Relaxed structures from a DFT study of interstitial H near the interface of pseudomorphic Al0.5Ga0.5N on GaN(0001)

They can include metastable forms and reference structures, such as a clean host or a free molecule. Learned potentials proposed many of the starting structures, and made any amorphous part.

A periodic cell (Al40Ga120HN160, net moment 1 μB), relaxed in HSE06:
321
Lattice="12.7344 0 0 0 11.0283 0 0 0 25.6158" pbc="T T T"
N 0.002 1.841 0.721
N 3.181 1.833 0.67
N 6.369 1.841 0.721
N 9.549 1.839 0.676
N 1.589 4.595 0.67
N 4.778 4.597 0.715
N 7.957 4.596 0.676
N 11.145 4.598 0.721
N 3.185 7.355 0.715
N 6.37 7.355 0.669
N 9.553 7.356 0.72
N 12.727 7.355 0.669
N 1.593 10.111 0.72
N 4.773 10.108 0.675
N 7.961 10.113 0.72
N 11.14 10.111 0.676
Ga 1.596 0.922 1.342
Ga 4.77 0.916 1.328
Ga 7.964 0.924 1.343
Ga 11.137 0.919 1.329
Ga 0.006 3.681 1.342
Ga 3.178 3.67 1.316
Ga 6.371 3.681 1.342
Ga 9.546 3.676 1.329
Ga 1.583 6.434 1.316
Ga 4.784 6.44 1.33
Ga 7.954 6.432 1.328
Ga 11.147 6.438 1.341
Ga 3.188 9.193 1.342
Ga 6.363 9.189 1.328
Ga 9.556 9.195 1.342
Ga 12.728 9.189 1.328
N 1.591 0.917 3.298
N 4.775 0.915 3.29
N 7.961 0.924 3.299
N 11.14 0.922 3.291
N 0.003 3.68 3.299
N 3.181 3.655 3.27
N 6.367 3.68 3.299
N 9.549 3.677 3.291
N 1.571 6.444 3.27
N 4.795 6.446 3.278
N 7.96 6.434 3.29
N 11.141 6.436 3.298
N 3.185 9.19 3.299
N 6.368 9.194 3.29
N 9.552 9.194 3.298
N 12.729 9.194 3.29
Ga -0.001 1.84 3.926
Ga 3.184 1.832 3.926
Ga 6.365 1.84 3.926
Ga 9.551 1.842 3.93
Ga 1.599 4.601 3.923
Ga 4.768 4.6 3.92
Ga 7.959 4.598 3.929
Ga 11.142 4.597 3.926
Ga 3.182 7.345 3.92
Ga 6.374 7.358 3.926
Ga 9.55 7.354 3.926
Ga 12.729 7.358 3.926
Ga 1.59 10.107 3.926
Ga 4.777 10.108 3.929
Ga 7.959 10.113 3.926
Ga 11.142 10.114 3.929
H 3.182 5.515 4.832
N 3.183 1.839 5.887
N 6.37 1.837 5.887
N 9.551 1.839 5.889
N 12.73 1.837 5.887
N 1.575 4.587 5.906
N 4.791 4.587 5.904
N 7.962 4.597 5.888
N 11.138 4.596 5.887
N -0.001 7.354 5.887
N 3.183 7.373 5.904
N 6.368 7.354 5.887
N 9.55 7.353 5.887
N 1.589 10.114 5.887
N 4.777 10.115 5.889
N 7.959 10.109 5.886
N 11.142 10.11 5.888
Ga 1.589 0.923 6.521
Ga 4.777 0.923 6.522
Ga 7.96 0.917 6.521
Ga 11.14 0.918 6.522
Ga 3.183 3.672 6.529
Ga 6.381 3.669 6.529
Ga 9.55 3.677 6.522
Ga 12.718 3.669 6.529
Ga 1.586 6.438 6.529
Ga 4.78 6.438 6.529
Ga 7.959 6.435 6.521
Ga 11.141 6.434 6.521
Ga -0.001 9.193 6.521
Ga 3.183 9.209 6.529
Ga 6.367 9.193 6.521
Ga 9.55 9.19 6.521
N 1.59 0.921 8.482
N 4.775 0.922 8.48
N 7.958 0.919 8.482
N 11.141 0.919 8.48
N 3.183 3.677 8.484
N 6.37 3.675 8.488
N 9.55 3.677 8.48
N 12.729 3.675 8.488
N 1.59 6.435 8.484
N 4.775 6.435 8.486
N 7.958 6.434 8.48
N 11.141 6.434 8.482
N -0.001 9.192 8.48
N 3.183 9.196 8.488
N 6.367 9.192 8.48
N 9.55 9.191 8.481
Ga 3.184 1.839 9.115
Ga 6.367 1.837 9.118
Ga 9.551 1.84 9.113
Ga 12.731 1.837 9.118
Ga 1.59 4.596 9.114
Ga 4.775 4.595 9.117
Ga 7.961 4.598 9.116
Ga 11.139 4.596 9.118
Ga -0.001 7.355 9.115
Ga 3.182 7.355 9.116
Ga 6.369 7.355 9.115
Ga 9.549 7.353 9.115
Ga 1.588 10.112 9.118
Ga 4.777 10.113 9.115
Ga 7.958 10.109 9.116
Ga 11.142 10.111 9.113
N 3.185 1.84 11.072
N 6.364 1.837 11.078
N 9.552 1.841 11.071
N 12.731 1.837 11.078
N 1.593 4.597 11.071
N 4.772 4.595 11.077
N 7.961 4.598 11.072
N 11.139 4.595 11.078
N 0.001 7.355 11.072
N 3.18 7.353 11.076
N 6.369 7.355 11.072
N 9.547 7.352 11.076
N 1.588 10.11 11.078
N 4.777 10.112 11.072
N 7.956 10.109 11.076
N 11.144 10.112 11.07
Ga 1.593 0.921 11.704
Ga 4.772 0.919 11.715
Ga 7.96 0.921 11.703
Ga 11.139 0.918 11.714
Ga 0.001 3.678 11.703
Ga 3.18 3.676 11.713
Ga 6.368 3.678 11.703
Ga 9.548 3.676 11.715
Ga 1.589 6.433 11.713
Ga 4.776 6.436 11.703
Ga 7.956 6.433 11.714
Ga 11.143 6.436 11.704
Ga 3.185 9.193 11.703
Ga 6.364 9.19 11.714
Ga 9.552 9.192 11.702
Ga 12.731 9.19 11.714
N 1.622 0.938 13.658
N 4.745 0.903 13.682
N 7.989 0.938 13.657
N 11.111 0.903 13.681
N 0.03 3.695 13.657
N 3.153 3.66 13.681
N 6.397 3.695 13.657
N 9.52 3.66 13.681
N 1.561 6.417 13.681
N 7.928 6.417 13.681
N 4.805 6.452 13.657
N 11.172 6.452 13.658
N 3.214 9.21 13.657
N 6.337 9.174 13.681
N 9.581 9.209 13.657
N 12.703 9.174 13.681
Ga 0.002 1.841 14.275
Al 3.182 1.839 14.262
Ga 6.369 1.841 14.275
Al 9.549 1.839 14.262
Al 1.59 4.596 14.262
Ga 4.777 4.598 14.275
Al 7.957 4.596 14.262
Ga 11.144 4.598 14.275
Ga 3.185 7.355 14.275
Al 6.365 7.353 14.262
Ga 9.553 7.355 14.276
Al 12.733 7.353 14.262
Ga 1.594 10.112 14.275
Al 4.774 10.11 14.262
Ga 7.961 10.112 14.275
Al 11.141 10.11 14.262
N 3.151 1.821 16.158
N 9.518 1.821 16.158
N 0.028 1.856 16.233
N 6.396 1.856 16.233
N 1.559 4.578 16.158
N 4.804 4.613 16.233
N 7.926 4.578 16.158
N 11.171 4.613 16.233
N 6.335 7.335 16.158
N 12.702 7.335 16.158
N 3.212 7.37 16.233
N 9.579 7.371 16.233
N 1.62 10.127 16.233
N 4.743 10.092 16.158
N 7.987 10.127 16.233
N 11.11 10.092 16.158
Al 1.597 0.924 16.797
Ga 4.766 0.915 16.801
Al 7.964 0.924 16.797
Ga 11.133 0.915 16.801
Al 0.005 3.681 16.797
Ga 3.174 3.672 16.801
Al 6.372 3.681 16.797
Ga 9.541 3.672 16.801
Ga 1.582 6.429 16.801
Al 4.78 6.438 16.797
Ga 7.949 6.429 16.801
Al 11.148 6.438 16.797
Al 3.188 9.195 16.797
Ga 6.358 9.187 16.801
Al 9.556 9.195 16.797
Ga 12.725 9.187 16.801
N 1.625 0.941 18.691
N 7.993 0.941 18.691
N 0.034 3.697 18.691
N 6.401 3.697 18.691
N 4.809 6.455 18.691
N 11.176 6.455 18.691
N 3.217 9.212 18.691
N 9.585 9.212 18.691
N 4.744 0.902 18.76
N 11.111 0.902 18.76
N 3.152 3.659 18.76
N 9.519 3.659 18.76
N 1.56 6.417 18.76
N 7.927 6.417 18.76
N 6.335 9.174 18.76
N 12.702 9.174 18.76
Ga 0.008 1.845 19.329
Al 3.178 1.836 19.328
Ga 6.375 1.845 19.329
Al 9.545 1.836 19.329
Al 1.586 4.593 19.328
Ga 4.784 4.601 19.329
Al 7.953 4.593 19.328
Ga 11.15 4.601 19.329
Ga 3.192 7.359 19.329
Al 6.362 7.351 19.328
Ga 9.559 7.359 19.329
Al 12.728 7.351 19.328
Ga 1.6 10.116 19.329
Al 4.77 10.108 19.328
Ga 7.967 10.116 19.329
Al 11.136 10.108 19.328
N 3.149 1.819 21.22
N 9.516 1.82 21.221
N 1.556 4.576 21.22
N 7.924 4.576 21.22
N 6.333 7.334 21.22
N 12.699 7.334 21.22
N 4.74 10.091 21.22
N 11.107 10.091 21.221
N 0.03 1.857 21.29
N 6.398 1.857 21.29
N 4.806 4.614 21.29
N 11.173 4.614 21.29
N 3.214 7.372 21.29
N 9.581 7.372 21.29
N 1.622 10.129 21.289
N 7.99 10.129 21.29
Al 1.596 0.923 21.859
Ga 4.766 0.915 21.857
Al 7.964 0.924 21.86
Ga 11.132 0.915 21.859
Al 0.005 3.681 21.859
Ga 3.174 3.672 21.857
Al 6.373 3.681 21.859
Ga 9.541 3.672 21.859
Ga 1.581 6.429 21.857
Al 4.781 6.438 21.858
Ga 7.949 6.429 21.857
Al 11.147 6.438 21.859
Al 3.189 9.196 21.859
Ga 6.357 9.187 21.857
Al 9.556 9.195 21.86
Ga 12.724 9.187 21.857
N 1.626 0.94 23.753
N 4.742 0.9 23.816
N 7.994 0.942 23.755
N 11.108 0.902 23.817
N 0.034 3.698 23.754
N 3.15 3.657 23.815
N 6.403 3.698 23.754
N 9.517 3.658 23.817
N 1.557 6.416 23.815
N 7.926 6.415 23.815
N 4.811 6.456 23.753
N 11.177 6.455 23.753
N 3.219 9.213 23.753
N 6.334 9.174 23.815
N 9.586 9.213 23.755
N 12.7 9.174 23.815
Ga 0.005 1.843 24.384
Al 3.18 1.835 24.388
Ga 6.373 1.843 24.384
Al 9.547 1.838 24.393
Al 1.587 4.594 24.388
Ga 4.782 4.599 24.38
Al 7.955 4.595 24.392
Ga 11.148 4.6 24.384
Ga 3.189 7.358 24.38
Al 6.365 7.353 24.388
Ga 9.556 7.357 24.383
Al 12.729 7.353 24.388
Ga 1.597 10.114 24.383
Al 4.772 10.109 24.392
Ga 7.965 10.115 24.384
Al 11.139 10.11 24.392

A periodic cell (Al40Ga120HN160, charge -1), relaxed in HSE06:
321
Lattice="12.7344 0 0 0 11.0283 0 0 0 25.6158" pbc="T T T"
N 0.006 1.845 0.728
N 3.181 1.815 0.655
N 6.364 1.845 0.728
N 9.549 1.843 0.682
N 1.59 4.594 0.657
N 4.776 4.597 0.701
N 7.952 4.595 0.683
N 11.149 4.597 0.728
N 3.185 7.351 0.7
N 6.382 7.362 0.654
N 9.553 7.359 0.721
N 12.715 7.362 0.653
N 1.596 10.102 0.724
N 4.771 10.1 0.679
N 7.962 10.12 0.723
N 11.139 10.117 0.679
Ga 4.767 0.909 1.338
Ga 11.14 0.926 1.341
Ga 3.178 3.656 1.308
Ga 9.545 3.681 1.343
Ga 1.574 6.438 1.306
Ga 4.793 6.444 1.32
Ga 7.954 6.434 1.335
Ga 11.148 6.44 1.348
Ga 6.364 9.188 1.335
Ga 9.556 9.199 1.35
Ga 12.727 9.188 1.335
Ga 1.599 0.915 1.351
Ga 7.961 0.932 1.354
Ga 0.022 3.689 1.373
Ga 6.355 3.689 1.372
Ga 3.188 9.174 1.371
N 3.181 3.589 3.225
N 1.518 6.473 3.224
N 4.848 6.475 3.233
N 1.587 0.895 3.304
N 4.78 0.893 3.296
N 7.959 0.936 3.307
N 11.142 0.934 3.299
N 0.035 3.697 3.322
N 6.335 3.697 3.321
N 9.549 3.685 3.301
N 7.971 6.435 3.293
N 11.13 6.438 3.301
N 3.185 9.147 3.321
N 6.379 9.202 3.293
N 9.552 9.201 3.304
N 12.718 9.202 3.293
Ga 3.184 1.813 3.918
Ga 0.014 1.856 3.931
Ga 6.351 1.856 3.93
Ga 9.551 1.851 3.936
Ga 7.94 4.597 3.933
Ga 11.161 4.596 3.93
Ga 6.385 7.363 3.919
Ga 9.55 7.356 3.931
Ga 12.719 7.363 3.919
Ga 1.599 10.083 3.931
Ga 4.767 10.084 3.934
Ga 7.958 10.124 3.93
Ga 11.143 10.125 3.933
Ga 1.699 4.656 3.966
Ga 4.669 4.654 3.963
Ga 3.182 7.228 3.963
H 3.181 5.513 4.616
N 3.183 1.843 5.889
N 6.374 1.834 5.896
N 9.55 1.839 5.898
N 12.725 1.834 5.896
N 4.817 4.572 5.949
N 7.966 4.596 5.897
N 11.134 4.596 5.896
N 0.002 7.353 5.888
N 3.183 7.402 5.95
N 6.365 7.353 5.889
N 9.55 7.353 5.894
N 1.587 10.119 5.897
N 4.779 10.12 5.899
N 7.96 10.108 5.894
N 11.141 10.108 5.895
N 1.549 4.572 5.952
Ga 1.59 0.928 6.519
Ga 4.776 0.929 6.519
Ga 7.959 0.916 6.522
Ga 11.141 0.916 6.523
Ga 3.183 3.69 6.522
Ga 6.386 3.667 6.539
Ga 9.55 3.68 6.522
Ga 12.713 3.667 6.54
Ga 1.602 6.428 6.522
Ga 4.763 6.428 6.522
Ga 7.954 6.434 6.52
Ga 11.146 6.433 6.519
Ga 0.004 9.189 6.52
Ga 3.183 9.215 6.539
Ga 6.363 9.189 6.52
Ga 9.55 9.188 6.521
N 1.589 0.923 8.489
N 4.777 0.924 8.486
N 7.96 0.917 8.489
N 11.14 0.917 8.487
N 3.183 3.676 8.494
N 6.378 3.671 8.507
N 9.55 3.677 8.488
N 12.721 3.671 8.508
N 1.589 6.436 8.494
N 4.776 6.436 8.496
N 7.958 6.434 8.486
N 11.141 6.434 8.488
N -0.001 9.192 8.486
N 3.182 9.206 8.508
N 6.367 9.192 8.486
N 9.55 9.19 8.487
Ga 3.184 1.841 9.113
Ga 6.368 1.836 9.121
Ga 9.551 1.839 9.113
Ga 12.73 1.836 9.121
Ga 1.589 4.595 9.108
Ga 4.776 4.594 9.111
Ga 7.963 4.598 9.118
Ga 11.137 4.596 9.121
Ga 0.001 7.354 9.112
Ga 3.182 7.357 9.11
Ga 6.366 7.354 9.112
Ga 9.549 7.351 9.113
Ga 1.587 10.115 9.119
Ga 4.778 10.116 9.117
Ga 7.957 10.108 9.114
Ga 11.143 10.109 9.111
N 3.185 1.839 11.077
N 6.365 1.836 11.086
N 9.552 1.84 11.076
N 12.73 1.836 11.086
N 1.592 4.597 11.075
N 4.773 4.594 11.081
N 7.963 4.599 11.08
N 11.137 4.596 11.086
N 0 7.356 11.076
N 3.18 7.353 11.081
N 6.37 7.356 11.076
N 9.547 7.352 11.079
N 1.586 10.111 11.085
N 4.779 10.113 11.079
N 7.957 10.108 11.08
N 11.143 10.111 11.074
Ga 1.593 0.922 11.704
Ga 4.772 0.919 11.715
Ga 7.961 0.92 11.703
Ga 11.138 0.918 11.714
Ga 0.001 3.679 11.7
Ga 3.18 3.677 11.709
Ga 6.368 3.679 11.7
Ga 9.547 3.676 11.716
Ga 1.589 6.433 11.709
Ga 4.776 6.435 11.698
Ga 7.956 6.434 11.714
Ga 11.143 6.437 11.703
Ga 3.185 9.193 11.699
Ga 6.365 9.19 11.713
Ga 9.552 9.192 11.701
Ga 12.73 9.19 11.713
N 1.622 0.939 13.662
N 4.745 0.903 13.685
N 7.99 0.938 13.66
N 11.111 0.902 13.684
N 0.029 3.695 13.659
N 3.153 3.66 13.682
N 6.398 3.695 13.659
N 9.52 3.659 13.686
N 1.56 6.417 13.682
N 7.929 6.418 13.684
N 4.806 6.453 13.658
N 11.172 6.453 13.66
N 3.214 9.21 13.659
N 6.337 9.174 13.684
N 9.581 9.209 13.659
N 12.703 9.174 13.684
Ga 0.001 1.841 14.274
Al 3.182 1.84 14.261
Ga 6.37 1.841 14.274
Al 9.549 1.838 14.262
Al 1.59 4.596 14.259
Ga 4.777 4.598 14.272
Al 7.957 4.596 14.261
Ga 11.145 4.598 14.274
Ga 3.185 7.355 14.271
Al 6.365 7.353 14.26
Ga 9.553 7.355 14.275
Al 12.733 7.353 14.26
Ga 1.594 10.112 14.273
Al 4.774 10.11 14.26
Ga 7.961 10.112 14.274
Al 11.14 10.11 14.261
N 3.151 1.821 16.158
N 9.518 1.821 16.158
N 0.028 1.856 16.233
N 6.396 1.856 16.233
N 1.559 4.578 16.157
N 4.804 4.613 16.232
N 7.926 4.578 16.158
N 11.171 4.614 16.233
N 6.335 7.335 16.157
N 12.701 7.335 16.157
N 3.212 7.37 16.231
N 9.579 7.371 16.233
N 1.62 10.127 16.233
N 4.743 10.092 16.157
N 7.988 10.128 16.233
N 11.109 10.092 16.158
Al 1.597 0.924 16.795
Ga 4.766 0.915 16.799
Al 7.964 0.924 16.797
Ga 11.133 0.915 16.801
Al 0.005 3.681 16.795
Ga 3.174 3.672 16.799
Al 6.372 3.681 16.795
Ga 9.541 3.672 16.8
Ga 1.582 6.429 16.799
Al 4.78 6.438 16.794
Ga 7.949 6.429 16.8
Al 11.147 6.438 16.796
Al 3.188 9.195 16.794
Ga 6.358 9.187 16.8
Al 9.556 9.195 16.797
Ga 12.725 9.187 16.8
N 1.625 0.941 18.688
N 7.994 0.941 18.689
N 0.034 3.697 18.688
N 6.402 3.697 18.688
N 4.81 6.455 18.688
N 11.176 6.455 18.689
N 3.218 9.212 18.687
N 9.585 9.212 18.689
N 4.744 0.903 18.757
N 11.11 0.903 18.759
N 3.152 3.659 18.757
N 9.519 3.659 18.758
N 1.559 6.417 18.757
N 7.928 6.416 18.758
N 6.336 9.174 18.758
N 12.702 9.174 18.758
Ga 0.008 1.844 19.329
Al 3.178 1.836 19.328
Ga 6.376 1.844 19.33
Al 9.545 1.837 19.331
Al 1.585 4.593 19.327
Ga 4.784 4.601 19.328
Al 7.954 4.593 19.328
Ga 11.15 4.601 19.329
Ga 3.192 7.359 19.327
Al 6.362 7.351 19.328
Ga 9.559 7.359 19.33
Al 12.728 7.351 19.328
Ga 1.6 10.116 19.328
Al 4.77 10.108 19.326
Ga 7.968 10.117 19.331
Al 11.136 10.108 19.33
N 3.148 1.817 21.217
N 9.516 1.821 21.221
N 1.556 4.575 21.216
N 7.925 4.576 21.217
N 6.334 7.335 21.217
N 12.697 7.335 21.217
N 4.741 10.09 21.215
N 11.106 10.093 21.219
N 0.03 1.857 21.287
N 6.399 1.857 21.287
N 4.807 4.614 21.285
N 11.172 4.614 21.287
N 3.214 7.372 21.284
N 9.581 7.373 21.287
N 1.622 10.128 21.284
N 7.99 10.131 21.289
Al 1.595 0.922 21.861
Ga 4.767 0.913 21.86
Al 7.965 0.925 21.866
Ga 11.132 0.916 21.865
Al 0.004 3.68 21.861
Ga 3.173 3.67 21.857
Al 6.374 3.68 21.861
Ga 9.54 3.673 21.866
Ga 1.581 6.429 21.856
Al 4.782 6.438 21.857
Ga 7.95 6.428 21.86
Al 11.146 6.437 21.86
Al 3.189 9.196 21.859
Ga 6.357 9.188 21.859
Al 9.556 9.196 21.864
Ga 12.724 9.188 21.86
N 0.033 3.697 23.75
N 4.814 6.457 23.745
N 11.174 6.453 23.749
N 3.219 9.215 23.747
N 1.623 0.937 23.75
N 4.745 0.898 23.812
N 7.994 0.944 23.758
N 11.108 0.904 23.82
N 3.15 3.654 23.807
N 6.405 3.697 23.75
N 9.517 3.66 23.821
N 1.555 6.416 23.806
N 7.929 6.413 23.812
N 6.335 9.176 23.811
N 9.586 9.214 23.755
N 12.699 9.177 23.811
Ga 0.008 1.846 24.397
Al 3.18 1.829 24.387
Ga 6.371 1.846 24.396
Al 9.547 1.84 24.403
Al 1.587 4.593 24.388
Ga 4.782 4.599 24.381
Al 7.953 4.594 24.403
Ga 11.151 4.599 24.396
Ga 3.189 7.358 24.38
Al 6.369 7.355 24.386
Ga 9.557 7.357 24.39
Al 12.725 7.355 24.385
Ga 1.599 10.111 24.394
Al 4.77 10.106 24.4
Ga 7.964 10.117 24.392
Al 11.139 10.112 24.4
